Computed values

B3LYP-D4/C-PCM with no outer waters run on aqueous [AgCl3]²⁻, trigonal planar, singlet finished: bond length from Ag to Cl = 2.555 Å